First-principles data

formula  case  method  remark  result
Si–O hydrolysis (cluster: Si(OH)₂F-OSi(OH)₃, model for: SiO₂, reagent and solvent: water)  +3 explicit H2O, pure H2O, associative  PBE0-D3(BJ)/SMD//B3LYP-D4  this method missed its lab check; the change with temperature is unreliable  log10 k (Eyring, per bond, k in s⁻¹, 80 °C, pure water) 3.9; log10 k (Eyring, per bond, k in s⁻¹, 160 °C, pure water) 3.7
attack of OH⁻ on Si(CH₂SiH₃)₂(OH)-CH₂SiH₃ (a cluster representing SiC or SiCO) with Si–C cleavage in water  associative pathway, 3 additional explicit waters, etchant concentration 1 mol/L  PBE0-D3(BJ)/SMD//B3LYP-D4  this method missed its lab check; the change with temperature is unreliable  log₁₀(k_TST/s⁻¹) per bond (80 °C, [etchant] = 1 M) -6.9